DFT results

We ran rev-vdW-DF2 on a sheet of monoclinic CrAsSe₄ (space group P2/m) (1 layer) and found that its magnetic moment per atom is 0.33 μ_B/atom. When tetragonal Co₂Cu (110) (space group I4/mmm) (3.6 Å film) is calculated with DFT-PBE, the magnetic moment per atom is 1.23 μ_B/atom. We ran DFT-HSE06 on monoclinic Nb₂TiVO₈ (space group Cm) and found that its magnetic moment per atom is 0.18 μ_B/atom. When trigonal CoNiCu (11-20) (space group P3m1) (3.7 Å film) is calculated with DFT-PBE, the magnetic moment per atom is 0.85 μ_B/atom. We ran DFT-r2SCAN on the (0001) surface of C40 VSi2 (space group P6422) (6.4 Å film) and found that its magnetic moment per atom is 0.37 μ_B/atom. When tetragonal CoNi₂Cu (110) (space group P4mm) (3.5 Å film) is calculated with DFT-PBE, the magnetic moment per atom is 0.81 μ_B/atom. We ran DFT-PBEsol on orthorhombic CoFe (010) (space group Cmmm) (8.0 Å film) and found that its magnetic moment per atom is 2.24 μ_B/atom. We ran DFT-r2SCAN on a (110) film of MnCoPtNi (about 8 Å thick (on the ordered crystal's own axes), with Cu for the outermost Mn) and found that its magnetic moment per atom is 1.25 μ_B/atom. When monoclinic CoC₂N₂S₂ (space group C2/m) is calculated with DFT (LDA), the magnetic moment per atom is 0.14 μ_B/atom. We ran DFT-PBE on tetragonal CrMnTe₂ (110) (space group P4/mmm) (8.6 Å film) and found that its magnetic moment per atom is 2.18 μ_B/atom. We ran DFT-r2SCAN on trigonal Ba₂MnSnO₆ (space group P-3m1) and found that its magnetic moment per atom is 0.30 μ_B/atom. When cubic Heusler Mn3Ge (space group Fm-3m) is calculated with DFT-r2SCAN, the magnetic moment per atom is 2.58 μ_B/atom. Measurements on Mn3Ge (D0_22, I4/mmm) find a saturation moment per atom of 0.23 μB (298 K, composition Mn3.4Ge). When a (101) film of CaCo₂As₂ (about 11 Å thick (on the ordered crystal's own axes)) is calculated with DFT-PBE, the magnetic moment per atom is 0.09 μ_B/atom. We ran PBE+D3(BJ) on TbLaTe6 (space group Amm2) (remark: not the ground state) and found that its magnetic moment per atom is 0.75 μ_B/atom. When triclinic W₂CrN₃ (space group P1) is calculated with DFT-PBEsol, the magnetic moment per atom is 0.33 μ_B/atom. When rhombohedral CuCrS₂ (space group R3m) is calculated with WC, the magnetic moment per atom is 0.75 μ_B/atom. When O1-CoO₂ (space group P-3m1) is calculated with LDA (VWN) (remark: doubtful: the pseudopotential, basis or grid may have caused an error), the magnetic moment per atom is 0.26 μ_B/atom. We ran DFT-PBEsol on the (010) surface of FeNiB2 (space group Amm2) (7.1 Å film) and found that its magnetic moment per atom is 0.30 μ_B/atom. We ran WC on a (001) film of TiAu₂ (about 13 Å thick) (remark: doubtful: the cells may be in different spin or electronic states, so their differences needn't come from the stated change) and found that its magnetic moment per atom is 0.01 μ_B/atom. When half-Heusler MnPtSb (110) (6.6 Å film) is calculated with DFT-PBEsol, the magnetic moment per atom is 1.36 μ_B/atom. When cubic GeCo (110) (space group Pm-3m) (10.4 Å film) is calculated with DFT-PBE, the magnetic moment per atom is 0.33 μ_B/atom. When a (10-10) film of Al (about 7 Å thick, with Ru for the outermost Al) is calculated with DFT-PBE, the magnetic moment per atom is 0.11 μ_B/atom. We ran DFT-PBE on orthorhombic Fe₇Co₅Pt₂ (space group Cmmm) and found that its magnetic moment per atom is 2.09 μ_B/atom. When tetragonal LaMnSi (100) (space group P4/nmm) (8.0 Å film) is calculated with DFT-PBE, the magnetic moment per atom is 0.62 μ_B/atom. We ran DFT (LDA) on scacchite (MnCl₂) (space group R-3m) (remark: not the ground state) and found that its magnetic moment per atom is 1.67 μ_B/atom. We ran DFT (LDA) on orthorhombic FePt₂Ni (110) (space group Pmmm) (8.6 Å film) and found that its magnetic moment per atom is 1.03 μ_B/atom. We ran revPBE on a (111) film of Co (about 8 Å thick, with Ag for the outermost Co) and found that its magnetic moment per atom is 0.81 μ_B/atom. When orthorhombic Fe₃CoB₂ (110) (space group Fmm2) (8.8 Å film) is calculated with DFT-r2SCAN, the magnetic moment per atom is 1.35 μ_B/atom. We ran DFT-PBEsol on orthorhombic CoPt₂Ni (110) (space group Pmmm) (8.7 Å film) and found that its magnetic moment per atom is 0.86 μ_B/atom. When a (11-20) film of CoPd (about 8 Å thick) is calculated with DFT-PBE, the magnetic moment per atom is 1.12 μ_B/atom. When the (100) surface of CeAsS (space group P4/nmm) (3.9 Å film) is calculated with DFT-PBE, the magnetic moment per atom is 0.22 μ_B/atom. We ran DFT (LDA) on orthorhombic Co₂Cu₃ (001) (space group Immm) (6.3 Å film) and found that its magnetic moment per atom is 0.74 μ_B/atom.